Computed values

Within rev-vdW-DF2, dmap adsorbed on Ni/Si-terminated NiSi(111) precovered with 10.4 O per nm² (1.54 nm² cell, dmap: 1-dimethylamino-2-propoxide) (remark: the surface itself rearranges; the layer rearranges into a lower form than its reference; the layer has a lower arrangement that the search missed; may include a further rebuilding of the surface) is found to have a net charge of the adsorbed species by Bader analysis of -0.76 e, a change in surface work function after adsorption of -1.63 eV and a highest harmonic wavenumber of the adsorbate of 3076 cm^-1.
Within HSE06 ΔSCF on r²SCAN+rVV10 geometries, a Cl atom (in Cl4Si2; bonded to Si; one of 2 alike) of reacted Si2Cl6 (split into Cl4Si2 (on Al and N) and 2 × Cl (on Al)) on bare (101̄0) face of AlN (areal coverage of 1.08 per square nanometer) (remark: not checked against measurements; other products may be lower) is found to have a Cl 2p3/2 binding energy shift relative to Cl bonded to Si in gas-phase Si₂Cl₆ of -1.48 eV.